Simulation summary

Formula  Space group  Functional  Result
C₂GaHf₄Si  #187  r²SCAN  imaginary part of the interband dielectric function at 3 eV 13; imaginary part of the interband dielectric function at 5 eV 8.2
AlMoO₆Sc₂  #146  r2SCAN+U  first-neighbor distance r(Al–O) 1.90 Å; first-neighbor distance r(Sc–O) 2.03 Å; first-neighbor distance r(Mo–O) 2.10 Å
As₂LaY  #166  r2SCAN+rVV10  number of 4p electrons per arsenic atom in filled states 4.0; As 4p-band center vs. EF (occupied states) -1.90 eV
copper fluorosilicate  #2  r²SCAN  magnetic moment 0.12 μ_B/atom
Se2O3F2  P-1  r2SCAN+rVV10  V/N 14.4 A^3/atom
CeO₅Pu  #15  r2SCAN+U  average net Bader charge per Ce atom 2.47 e; average net Bader charge per Pu atom 2.75 e; average net Bader charge per O atom -1.04 e
FeNi₂Rh  #123  r²SCAN  magnetic moment on the iron atom 3.27 Bohr magnetons; magnetic moment on the nickel atom 0.88 Bohr magnetons; magnetic moment on the rhodium atom 0.78 Bohr magnetons
NOSi₂Sr₆  #225  r2SCAN+rVV10  absorption cross section per particle volume (C_abs/V) for a small sphere immersed in water, 400 to 700 nm 7.2 μm²/μm³; absorption cross section per particle volume (C_abs/V) for a small sphere immersed in water, 700 to 1350 nm 7.5 μm²/μm³
AgBa₆I₃Te₂  #12  r2SCAN+rVV10  first-neighbor distance r(Ag–Ba) 3.31 Å; first-neighbor distance r(Ba–Te) 3.44 Å; first-neighbor distance r(Ba–I) 3.58 Å
Li₃Te₈Y₃Zr  #166  r2SCAN+rVV10  first-neighbor distance r(Zr–Te) 2.95 Å; first-neighbor distance r(Li–Te) 3.00 Å; first-neighbor distance r(Y–Te) 3.06 Å
AsLuPt  #194  r²SCAN  bulk modulus K 128 GPa
Al₉HfY₂  #123  r²SCAN  bulk modulus K 91 GPa
CdInY  #186  r²SCAN  hyperbolic bandwidth 0.00 eV; mean imaginary dielectric constant ε₂ due to interband transitions at wavelengths of 800 to 2500 nm 22
BaH2P2O6·2H2O  C2221  r²SCAN  first-neighbor distance r(H–O) 0.97 Å; first-neighbor distance r(P–O) 1.51 Å; first-neighbor distance r(Ba–O) 2.78 Å
Cu₃MnPd₆  #11  r²SCAN  magnetic moment 0.00 μ_B/atom
AgBaGe₂Pd  #119  r²SCAN  partial DOS of Ba 5d states at EF per eV and Ba atom 0.52; partial DOS of Pd 4d states at EF per eV and Pd atom 0.34; partial DOS of Ag 4d states at EF per eV and Ag atom 0.088; partial DOS of Ge 4s states at EF per eV and Ge atom 0.049; partial DOS of Ge 4p states at EF per eV and Ge atom 0.57